DFT results

LAK gives C1 Si9 (space group No. 82) (remark: doubtful: it includes the strain energy of another functional's geometry) a formation energy per atom of 0.08 eV atom⁻¹.
r2SCAN+rVV10 gives the Y-Pb compound YPb$_{3}$ (space group No. 221) a formation energy per atom of -0.40 eV atom⁻¹. Experimentally, it has a formation enthalpy of -112.1 kJ/mol (direct isoperibol calorimetry).
DFT (r2SCAN) predicts that MoReTe4 (space group P-6m2) (remark: doubtful: it includes the strain energy of another functional's geometry) has a formation energy per atom of -0.09 eV atom⁻¹.
DFT (r2SCAN) gives tungsten(VI) sulfide (space group No. 130) (remark: doubtful: it includes the strain energy of another functional's geometry) a formation energy per atom of -0.38 eV atom⁻¹.
DFT (PBEsol) gives TiSiC2 (space group R3m) (remark: doubtful: it includes the strain energy of another functional's geometry) a formation energy per atom of -0.09 eV atom⁻¹.
LAK predicts that tungsten titanium selenide (WTiSe$_{4}$) (space group No. 187) (remark: doubtful: it includes the strain energy of another functional's geometry) has a formation energy per atom of -0.74 eV atom⁻¹.
PET-MAD-S 1.6 (machine-learned potential) gives wurtzite indium mononitride (space group No. 186) a formation energy per atom of -0.13 eV atom⁻¹. Measurements on InN (P63mc) find a formation enthalpy of -4.6 kcal/mol (wurtzite, 298 K).
PET-OMat-S (machine-learned potential) predicts that lanthanum vanadium sulfide (LaVS$_{4}$) (space group No. 10) (remark: doubtful: it includes the strain energy of another functional's geometry) has a formation energy per atom of -1.08 eV atom⁻¹.
PET-OMat-S (machine-learned potential) gives C10 Hf1 Si8 V1 (space group No. 8) a formation energy per atom of -0.12 eV atom⁻¹.
PET-OMat-S (machine-learned potential) predicts that a sheet of Zr2Ti2Te3Se5 has a formation energy per atom of -1.05 eV atom⁻¹.
DFT (PBEsol) gives As1 Ga1 In1 P1 (space group No. 160) a formation energy per atom of -0.22 eV atom⁻¹.
DFT (PBEsol) gives CsNaPb2I6 (space group P4/mmm) a formation energy per atom of -1.00 eV atom⁻¹.
revPBE predicts that the Ru-Ni-Al compound RuNiAl$_{2}$ (space group No. 123) (remark: doubtful: it includes the strain energy of another functional's geometry) has a formation energy per atom of -0.66 eV atom⁻¹.
MS2 predicts that TaNbSb2 (space group P1) (P1 order with 69% unlike pairs) (remark: doubtful: it includes the strain energy of another functional's geometry) has a formation energy per atom of -0.15 eV atom⁻¹.
BLYP gives strontium mercury bromide (SrHgBr$_{3}$) (space group No. 161) (remark: doubtful: it includes the strain energy of another functional's geometry) a formation energy per atom of -1.33 eV atom⁻¹.
PBE+D3 gives lead mercury selenide (PbHgSe$_{2}$) (space group No. 160) a formation energy per atom of -0.19 eV atom⁻¹.
DFT (PBE) predicts that Au4N3Cl3 (space group C2) has a formation energy per atom of 0.79 eV atom⁻¹.
MACE-MPA-0 (machine-learned potential) predicts that Cu1 Se1 Te1 V1 (space group No. 25) (remark: doubtful: it includes the strain energy of another functional's geometry) has a formation energy per atom of -0.30 eV atom⁻¹.
PET-OMAD-S (machine-learned potential) predicts that cesium rubidium zirconium chloride (CsRbZrCl$_{6}$) (space group No. 216) has a formation energy per atom of -2.04 eV atom⁻¹.
DFT (r2SCAN) predicts that tungsten molybdenum oxide (WMoO$_{4}$) (space group No. 65) (remark: doubtful: it includes the strain energy of another functional's geometry) has a formation energy per atom of -2.06 eV atom⁻¹.
r2SCAN+D4 predicts that Br3 Cl1 K4 (space group No. 229) has a formation energy per atom of -2.10 eV atom⁻¹.
MACE-MPA-0 (machine-learned potential) gives Al1 Ga3 H4 Si4 Sr4 (space group No. 156) a formation energy per atom of -0.46 eV atom⁻¹.
rSCAN gives TaW2MoN4 (space group P-3m1) (remark: doubtful: it includes the strain energy of another functional's geometry) a formation energy per atom of -0.57 eV atom⁻¹.
DFT (PBE) predicts that yttrium indium carbide (Y$_{3}$InC) (space group No. 221) has a formation energy per atom of -0.58 eV atom⁻¹.